DFT results

surface dissociation of adsorbed H2 to 2 adsorbed H atoms on the silicon-terminated (111) facet of CoSi2
functional: harmonic transition-state theory on RPBE//rev-vdW-DF2
remark: the saddle is mainly another motion than the bond's breaking
log10 of the forward rate constant in s⁻¹ at 200 °C: 4.0
log10 of the forward rate constant in s⁻¹ at 300 °C: 5.1
log10 of the forward rate constant in s⁻¹ at 400 °C: 6.0
log10 of the backward rate constant in site⁻¹ s⁻¹ at 300 °C and unit coverages: 3.9
log₁₀ of the surface reaction probability per collision from the gas phase at 300 °C: -6.6

freestanding Hf0.5Zr0.5O2 membrane with (011) faces and 4 cation layers, derived from the polar oIII polymorph (Pca2_1), adsorbed OH⁻/H⁺ pairs at 1 per 37 Å² (anion on the positive face, cation on the negative), alternately stacked Hf and Zr planes, polar direction parallel to c
functional: PBEsol on r²SCAN+rVV10 geometries
remark: not checked against measurements
γ_surf (mean of both faces, relative to the crystal and free H2O at 0 K): 1.0 J/m²
formation energy relative to monoclinic P21/c bulk and gas-phase H2O at 0 K: 636.5 meV per cation
total energy of the corresponding bulk phase relative to the bulk m-phase (P21/c): 55.2 meV per cation
H2O adsorption energy per pair of charges placed on the faces, relative to the clean slab (negative if exothermic): -3.162 eV

Ti(CH3C(CH2)CH3)(N(CH3)2)2Cl adsorbed on Al-terminated γ-TiAl(110)
functional: rev-vdW-DF2
remark: some starts fell apart, so it may be short-lived
shortest Ti–Al bond length between adsorbate and surface: 2.77 Å
shortest bond between an Ti atom of the adsorbate and an Ti atom of the surface: 2.78 Å
shortest C–Al bond length between adsorbate and surface: 2.10 Å
shortest N–Al bond length between adsorbate and surface: 1.95 Å
shortest Cl–Al bond length between adsorbate and surface: 2.42 Å
d_Ti–C of the adsorbed species: 2.22 Å

t-phase Hf0.5Zr0.5O2 (P42/nmc) with 3.12% Ba (cation-site basis) and 1.56% compensating O vacancies (O-site basis), εxx = εyy = +3% referred to the polar phase's (111) plane, this phase's own lowest-energy orientation, one SQS realization, Zr16Hf15BaO63
functional: LDA
remark: not checked against measurements; the tetragonal cell is distorted, and is tetragonal only on average
ε∞ (mean): 5.29

a-In-Ga-O (cation ratio In:Ga = 1:1), O atom (bonded to 4 In; 2.64 Å from the defect) at interstitial H (charge -1; as a hydroxyl; nearest metals In at 2.4 Å, In at 2.5 Å, Ga at 2.8 Å, In at 2.9 Å and In at 3.0 Å)
functional: r²SCAN
remark: not checked against measurements; a learned potential made the glass; it may ionize in a larger cell; metals trap two of the electrons, and in HSE06 such forms are almost never as stable as charge +1; includes a lasting rearrangement of the glass; without the cell's charged background, about 0.2 eV higher per unit of positive charge; with the core hole its sign may differ
initial-state chemical shift of the O 1s binding energy from its mean in the defect-free film: 0.03 eV
initial-state ΔBE(O 1s) vs. the same atom without the defect: -0.14 eV

a-In-Zn-O (cation ratio In:Zn = 1:1), O atom (bonded to 2 In and 2 Zn at 2.04 to 2.12 Å), sample 1, generated by quenching, no defect introduced
functional: r²SCAN with semicore states
remark: such values missed their lab check; a learned potential made the glass
¹⁷O quadrupole coupling C_Q (eQV_zz/h): -1.95 MHz

diamond cubic Si (Fd-3m), S on Si's site, charge +2, atom: S with 4 Si at 2.43 Å, part of the defect
functional: r²SCAN ΔSCF
remark: such values missed their lab check, which had only other elements; one k-point can split like atoms by about 0.3 eV
S 2p BE shift due to initial-state effects, relative to the S-on-Si defect at q = 0: 1.31 eV

gas-phase reaction In(NMe2)3 + H2O → In(NMe2)2(OH) + HNMe2
functional: transition-state theory on CCSD(T)//PBE0-D3(BJ)
remark: not checked against measurements; the saddle lies below the separated products; the reactants first form a complex; the barrier from the reactants' complex may be much higher
decadic logarithm of the rate per molecule (s⁻¹) at T = 200 °C with 100 Pa of the co-reactant: 6.6
decadic logarithm of the rate per molecule (s⁻¹) at T = 300 °C with 100 Pa of the co-reactant: 5.9
decadic logarithm of the rate per molecule (s⁻¹) at T = 400 °C with 100 Pa of the co-reactant: 5.4